Simulation summary

An O atom (bonded to 3 In and 1 Ga at 1.86 to 2.60 Å) in amorphous 3:1:1 indium-gallium-zinc oxide (pristine, quenched model 3) was studied in LAK on r2SCAN geometries (remark: such values missed their lab check; a learned potential made the glass), where its ¹⁷O quadrupole coupling constant (C_Q) equals -3.52 MHz.